* Ta2Se3 (P21/m, monoclinic): HISS calculated electronic band gap 0.0 eV
* V3S4Se2 (P3m1, trigonal): optB86b-vdW calculated electronic band gap 0.0 eV
* Pb5S6 (C2/m, monoclinic), on the lattice of Sn5S6: GGA-PBEsol calculated electronic band gap 0.0 eV
* TiMo2S8 (C2/m, monoclinic): r2SCAN+rVV10 calculated electronic band gap 0.0 eV
* C18H10Br2O2S2 (P21/c, monoclinic): HSE06+D3(BJ) calculated electronic band gap 1.9 eV
* SrPtSn (P213): HSE calculated electronic band gap 0.0 eV
* TaPd (P4/nmm, tetragonal), +2% uniaxial strain along [100], other dimensions held: WC calculated electronic band gap 0.0 eV
* Fe3GaSn2 (P6/mmm, hexagonal): TASK (remark: not the ground state) calculated electronic band gap 0.0 eV